Sr-Ag-Al compound Sr2AgAl7 (P-4m2, tetragonal)
functional: r²SCAN
mean Bader basin volume (Sr): 19.6 Å³
mean Bader basin volume (Ag): 27.6 Å³
mean Bader basin volume (Al): 21.9 Å³

Sc-Mg-Zn compound ScMgZn6 (Amm2, orthorhombic)
functional: r²SCAN
mean Bader basin volume (Sc): 11.7 Å³
mean Bader basin volume (Mg): 6.2 Å³
mean Bader basin volume (Zn): 18.3 Å³

Ni-Rh-Ir compound Ni2RhIr (Pmm2, orthorhombic), iridium-193 Mössbauer spectra
functional: r²SCAN
isomer shift against Ir metal (Ir): 0.84 mm/s

Cu3Au-type Pt3Zn
functional: r²SCAN
states at the Fermi level per eV per atom of its element (Pt 5d): 0.91
states at the Fermi level per eV per atom of its element (Zn 3d): 0.025

CsVI3 (cesium vanadium iodide) (P63/mmc, hexagonal)
functional: r²SCAN+U+rVV10
mean Bader charge (Cs): 0.84 e
mean Bader charge (V): 1.22 e
mean Bader charge (I): -0.69 e

ClI2La (Cmcm, orthorhombic)
functional: r²SCAN+rVV10
electrons per atom (filled shells, La 5d): 1.7
electrons per atom (filled shells, La 4f): 0.2
band centre from the valence band top (filled shells, La 4f): -1.46 eV
electrons per atom (filled shells, I 5p): 5.3
band centre from the valence band top (filled shells, I 5p): -1.43 eV
electrons per atom (filled shells, Cl 3p): 5.4

Fe6Ge2P (P-62m)
functional: r²SCAN
field gradient Vzz (Ge): 8.24 ×10²¹ V/m²
field gradient's asymmetry (Ge): 0.00
quadrupole coupling size (Ge): 39.1 MHz
highest NQR line (Ge): 6.51 MHz
field gradient Vzz (P): -1.69 ×10²¹ V/m²
field gradient's asymmetry (P): 0.00

MgCr5S8 (magnesium chromium sulfide) (I-4m2, tetragonal)
functional: r²SCAN shifted to the HSE06 gap
refractive index at 589 nm (across c): 3.19
refractive index at 589 nm (along c): 3.42

Pd-Pt-Ag compound Pd14PtAg (Amm2, orthorhombic)
functional: r²SCAN
mean Bader basin volume (Pd): 15.0 Å³
mean Bader basin volume (Pt): 17.2 Å³
mean Bader basin volume (Ag): 14.3 Å³

Co-Rh-Ir compound CoRhIr2 (C2/m, monoclinic)
functional: r²SCAN
shear modulus: 176 GPa
Young's modulus: 442 GPa
Poisson ratio: 0.25
density: 16.9 g/cm³
hydrostatic bulk modulus: 300 GPa
universal anisotropy index: 0.40

AgCuO4Sb (Imma, orthorhombic)
functional: r²SCAN+U
nearest neighbours (Cu–O): 1.99 Å
nearest neighbours (Sb–O): 2.01 Å
nearest neighbours (Ag–O): 2.24 Å

CaIr3Ge2 (calcium iridium germanide) (P6/mmm, hexagonal)
functional: r²SCAN
colour CIELAB (L*): 83
colour CIELAB (a*): -5
colour CIELAB (b*): 12
colour CIELAB (C*): 13

Sc-Zr-Zn compound ScZrZn3 (Cmcm, orthorhombic)
functional: r²SCAN
mean Bader charge (Sc): 1.39 e
mean Bader charge (Zr): 1.37 e
mean Bader charge (Zn): -0.92 e

Mo3P (molybdenum phosphide) (I-42m, tetragonal)
functional: r²SCAN
states at the Fermi level per eV per atom of its element (Mo 4d): 0.86
states at the Fermi level per eV per atom of its element (P 3p): 0.082

NdB6 (neodymium boride) (Pm-3m, cubic)
functional: r²SCAN
elastic constant (C11): 485 GPa
elastic constant (C12): 30.1 GPa
elastic constant (C44): 74.3 GPa
measured: C11 469 GPa (single crystal, 200 K, ultrasonic), C12 73 GPa (single crystal, 200 K, ultrasonic), C44 59 GPa (single crystal, 200 K, ultrasonic)

Cs2NpF8 (cesium neptunium fluoride) (I4/mmm, tetragonal)
functional: r²SCAN+U
calculated band gap: 1.47 eV